Computed values

We ran rev-vdW-DF2 on an ordered monolayer of the carboxylic acid C7H5F9O2 (R-COOH → RCOO* + ½ H2, R = 1H,1H,2H,2H-perfluorohexyl) on bare Cu(111) (2.6 molecules per nm², 1 per cell) (remark: not checked against measurements) and found that its monolayer formation energy per molecule from the uncoated substrate and the vapor (negative values favorable) is -0.88 eV, its ΔE_rxn per unit area (vs uncoated surface + gas, negative if exothermic) is -2.3 eV/nm² and its bare-substrate work function is 5.08 eV.